DFT results

r2SCAN + harmonic transition-state theory predicts that migration of the Ar interstitial in tungsten mononitride (Pm-3m) (resting configuration: Ar substitutes for N and expels it, in Ar gas at 1 bar, ideal dilute solution without compound formation) (remark: not checked against measurements; the lowest interstitial has a host atom off its site, which may take a high barrier to reach; in the undisturbed crystal it would dissolve less, bind to vacancies much more strongly and perhaps move faster; the small cell strains the interstitial, raising its energy; one saddle of the network is mostly a move of host atoms, with an assumed prefactor; a lower path may have been missed; reaching this path from the most stable site may cost more) has a log10 P (permeability in atoms/m/s, T = 100 °C) of -161.6, a log10 P (permeability in atoms/m/s, T = 400 °C) of -82.8 and a log10 P (permeability in atoms/m/s, T = 800 °C) of -46.3.
PBEsol + harmonic transition-state theory on rescaled r2SCAN geometries and vibrations predicts that migration of the Ar interstitial in dinickel silicide (Pnma) (at rest Ar takes a site of Si and pushes that atom out, fastest direction [010], 1 bar Ar, dilute limit, no compound formation) (remark: not checked against measurements; the whole cell distorts with the interstitial, so it may depend much on the cell's size; the small cell strains the interstitial, raising its energy; the small cell strains the saddle, raising its energy; one hop wasn't confirmed by a DFT saddle, so a barrier may be higher; a lower path may have been missed; reaching this path from the most stable site may cost more) has a log10 P (permeability in atoms/m/s, T = 100 °C) of -141.3, a log10 P (permeability in atoms/m/s, T = 400 °C) of -71.7 and a log10 P (permeability in atoms/m/s, T = 800 °C) of -39.3.
r2SCAN+rVV10 + harmonic transition-state theory on rescaled r2SCAN geometries and vibrations predicts that migration of the B interstitial in titanium disilicide (Cmcm) (migration through the Si site with B kicking out its occupant, in the [001] direction of maximum diffusivity, B2H6/H2 atmosphere at 1 bar per gas, extrapolated from infinite dilution without compound formation) (remark: not checked against measurements; one hop wasn't confirmed by a DFT saddle, so a barrier may be higher; reaching this path from the most stable site may cost more) has a log10 P (permeability in atoms/m/s, T = 100 °C) of -20.7, a log10 P (permeability in atoms/m/s, T = 400 °C) of 0.7 and a log10 P (permeability in atoms/m/s, T = 800 °C) of 10.7.
r2SCAN+rVV10 + harmonic transition-state theory on rescaled r2SCAN geometries and vibrations gives migration of the N interstitial in cobalt monosilicide (P2_13) (p(NH3) = p(H2) = 1 bar, assuming a dilute solution and no compound formation) (remark: not checked against measurements) a log10 P (permeability in atoms/m/s, T = 100 °C) of -38.1, a log10 P (permeability in atoms/m/s, T = 400 °C) of -10.7 and a log10 P (permeability in atoms/m/s, T = 800 °C) of 2.2.
r2SCAN+rVV10 + harmonic transition-state theory on rescaled r2SCAN geometries and vibrations predicts that migration of the N interstitial in tungsten disilicide (I4/mmm) (along the fastest axis, parallel to the (001) plane, NH3 and H2 partial pressures of 1 bar each, dilute-solution approximation, compound formation neglected) (remark: not checked against measurements) has a log10 P (permeability in atoms/m/s, T = 100 °C) of -40.3, a log10 P (permeability in atoms/m/s, T = 400 °C) of -11.8 and a log10 P (permeability in atoms/m/s, T = 800 °C) of 1.5.
RPBE + harmonic transition-state theory on rescaled r2SCAN geometries and vibrations predicts that He migration by the interstitial mechanism in RuO2 (P42/mnm) (in the fastest direction, along [001], under 1 bar of He, as if the solution stayed dilute and no compound formed) (remark: not checked against measurements; run without spin, though r2SCAN would give the crystal moments; rough, as the barrier is comparable to kT) has a log10 P (permeability in atoms/m/s, T = 100 °C) of -17.1, a log10 P (permeability in atoms/m/s, T = 400 °C) of -2.4 and a log10 P (permeability in atoms/m/s, T = 800 °C) of 4.3.
RPBE + harmonic transition-state theory on rescaled r2SCAN geometries and vibrations gives migration of the F interstitial in cobalt disilicide (Fm-3m) (p(HF) = p(H2) = 1 bar, assuming a dilute solution and no compound formation) (remark: not checked against measurements; reaching this path from the most stable site may cost more) a log10 P (permeability in atoms/m/s, T = 100 °C) of -32.7, a log10 P (permeability in atoms/m/s, T = 400 °C) of -10.0 and a log10 P (permeability in atoms/m/s, T = 800 °C) of 0.6.
r2SCAN + harmonic transition-state theory predicts that migration of the P interstitial in tantalum nitride (P-6m2) (stable site: P in place of N, N pushed out, fastest path inside the (001) plane, 1 bar partial pressure of P2, dilute, no compound forming) (remark: not checked against measurements; the small cell strains the interstitial, raising its energy; the small cell strains the saddle, raising its energy; a lower path may have been missed) has a log10 P (permeability in atoms/m/s, T = 100 °C) of -120.1, a log10 P (permeability in atoms/m/s, T = 400 °C) of -58.6 and a log10 P (permeability in atoms/m/s, T = 800 °C) of -30.2.